Simulation summary

Formula, Space group, System, Functional, Remark, Result
HfTiNi4, F-43m, "Pt-on-Ni substitution, 1 out of 16", r2SCAN+rVV10, -, "near-Fermi-level density of states (DOS, window half-width ≈ 0.4 eV) 0.958 states/eV per atom"
Ba3Mn2S6, Fmmm, -, r2SCAN, -, "near-Fermi-level density of states (DOS, window half-width ≈ 0.4 eV) 0.341 states/eV per atom; electron spin polarization in an energy window around EF 72.39 %; maximum local spin moment 3.828 Bohr magnetons"
V6RhCo, Pm-3, "neutral vacancy on the Rh sublattice, 32-site supercell", HSE06, -, "near-Fermi-level density of states (DOS, window half-width ≈ 0.4 eV) 0.661 states/eV per atom"
AgCu6In, P-6m2, "Fe-on-Cu substitution (site 1 of 2), 1 out of 18", HSE12, -, "near-Fermi-level density of states (DOS, window half-width ≈ 0.4 eV) 0.196 states/eV per atom; electron spin polarization in an energy window around EF -7.81 %; total spin moment ms of the cell 3.482 Bohr magnetons; maximum local spin moment 3.546 Bohr magnetons"
Hf4FePt, P4/mcc, -, LDA, -, "near-Fermi-level density of states (DOS, window half-width ≈ 0.4 eV) 1.063 states/eV per atom"
V10Si6C, P-31m, "W-on-vanadium substitution (site 3 of 3), 1 out of 20", vdW-DF2, -, "near-Fermi-level density of states (DOS, window half-width ≈ 0.4 eV) 0.727 states/eV per atom"
Lu4Se3S, Pm-3m, "neutral vacancy on the Lu sublattice (next to 6 Se), 32-site supercell", HSE06, -, "near-Fermi-level density of states (DOS, window half-width ≈ 0.4 eV) 0.377 states/eV per atom"
ScPtAl, Pnma, "neutral Sc-on-Pt antisite, 24-atom cell", AM05, -, "near-Fermi-level density of states (DOS, window half-width ≈ 0.4 eV) 0.619 states/eV per atom"
BaIrPtS4O2, C2, -, r2SCAN, -, "near-Fermi-level density of states (DOS, window half-width ≈ 0.4 eV) 0.645 states/eV per atom"
YB6, Pm-3m, "W-on-Y substitution, 1 out of 4", HSE06, -, "near-Fermi-level density of states (DOS, window half-width ≈ 0.4 eV) 0.144 states/eV per atom"
ZrIr3B4, P63/m, -, PBEsol, -, "near-Fermi-level density of states (DOS, window half-width ≈ 0.4 eV) 0.277 states/eV per atom"
Ga3SiSn4Bi4, Cm, -, PBEsol, -, "near-Fermi-level density of states (DOS, window half-width ≈ 0.4 eV) 0.506 states/eV per atom; frequency of the highest optical mode at Γ in the computed cell 162.1 cm⁻¹; formation energy referenced to the I4mm phases of GaSnBi and SiSnBi 3.431 meV/atom"
HfZrTi2Pd4Cu4Al4, I-42m, -, PBEsol, -, "near-Fermi-level density of states (DOS, window half-width ≈ 0.4 eV) 0.450 states/eV per atom; formation energy referenced to the P-4m2 phases of HfTiPd2Cu2Al2 and ZrTiPd2Cu2Al2 0.050 meV/atom"
WAs2, C2/m, "Br-on-As substitution (6-fold site), doped with 12.5% bromine", PBEsol, -, "near-Fermi-level density of states (DOS, window half-width ≈ 0.4 eV) 0.461 states/eV per atom"
TaV2SnS8, P2/m, -, SCAN+rVV10, -, "near-Fermi-level density of states (DOS, window half-width ≈ 0.4 eV) 0.301 states/eV per atom; electron spin polarization in an energy window around EF 79.05 %; maximum local spin moment 1.646 Bohr magnetons"
Rh4Cu5, I4/mmm, "Al-on-Cu substitution (next to 4 Cu and 8 Rh), 1 out of 15", PBEsol, -, "near-Fermi-level density of states (DOS, window half-width ≈ 0.4 eV) 1.069 states/eV per atom"
Co4PtNiAl2, C2/m, "neutral vacancy on the Co sublattice (next to 4 Al, 4 Co, 3 Ni and 1 Pt), 32-site supercell", HSE06, "doubtful: the cells may be in different spin or electronic states, so their differences needn't come from the stated change", "near-Fermi-level density of states (DOS, window half-width ≈ 0.4 eV) 0.281 states/eV per atom; electron spin polarization in an energy window around EF -5.70 %; total spin moment ms of the cell 30.53 Bohr magnetons; maximum local spin moment 2.094 Bohr magnetons"
Ag12Zn3Ga, P4/mmm, "neutral antisite Zn on the Ag sublattice (site 3 of 5), 32-site supercell", r2SCAN, -, "near-Fermi-level density of states (DOS, window half-width ≈ 0.4 eV) 0.286 states/eV per atom"
HfNb2TiO8, Pm, "F-on-O substitution (site 4 of 8), 1 out of 16", SOGGA11, -, "near-Fermi-level density of states (DOS, window half-width ≈ 0.4 eV) 0.310 states/eV per atom"
ZrS, P4/nmm, "La-on-Zr substitution, 1 out of 16", HISS, -, "near-Fermi-level density of states (DOS, window half-width ≈ 0.4 eV) 0.446 states/eV per atom"
Ti3Au2In, P4/mmm, "neutral In self-interstitial, 24-site supercell", AM05, -, "near-Fermi-level density of states (DOS, window half-width ≈ 0.4 eV) 1.125 states/eV per atom; electron spin polarization in an energy window around EF 0.70 %; maximum local spin moment 0.650 Bohr magnetons"
Be2Hf, Cmmm, -, LDA, -, "near-Fermi-level density of states (DOS, window half-width ≈ 0.4 eV) 0.604 states/eV per atom"
Ni, -, "neutral B in an interstitial position, 27-site supercell", r2SCAN, -, "near-Fermi-level density of states (DOS, window half-width ≈ 0.4 eV) 1.191 states/eV per atom; electron spin polarization in an energy window around EF -73.74 %; total spin moment ms of the cell 17.72 Bohr magnetons; maximum local spin moment 0.753 Bohr magnetons"
NbMoS2Se2, Pmm2, "neutral O in an interstitial position, 24-site supercell", r2SCAN, -, "near-Fermi-level density of states (DOS, window half-width ≈ 0.4 eV) 0.411 states/eV per atom"
Ti2Sn, P63/mmc, -, optB86b-vdW, "doubtful: the average over energy may be far from the value at the Fermi level itself, and can even change the other way", "near-Fermi-level density of states (DOS, window half-width ≈ 0.4 eV) 0.942 states/eV per atom"
Pd2Au3AgIn3, P-62m, -, PBEsol, -, "near-Fermi-level density of states (DOS, window half-width ≈ 0.4 eV) 0.350 states/eV per atom"
MoRh2, Pnma, -, HSEsol, -, "near-Fermi-level density of states (DOS, window half-width ≈ 0.4 eV) 0.469 states/eV per atom"
La2CeSn3Bi6, C2/m, -, PBEsol+SOC, -, "near-Fermi-level density of states (DOS, window half-width ≈ 0.4 eV) 1.004 states/eV per atom"
Li3AgO4, Pmmm, -, r2SCAN, -, "near-Fermi-level density of states (DOS, window half-width ≈ 0.4 eV) 0.198 states/eV per atom"
ScRhNi4, F-43m, -, MS-PBEl, -, "near-Fermi-level density of states (DOS, window half-width ≈ 0.4 eV) 1.203 states/eV per atom; electron spin polarization in an energy window around EF -36.35 %; maximum local spin moment 0.511 Bohr magnetons"
MnNiN2, I-42d, "Fe-on-Ni substitution, 1 out of 8", HSE12, -, "near-Fermi-level density of states (DOS, window half-width ≈ 0.4 eV) 0.351 states/eV per atom"
Ti8Al2C3N3, P-3m1, -, HSE06, -, "near-Fermi-level density of states (DOS, window half-width ≈ 0.4 eV) 0.246 states/eV per atom"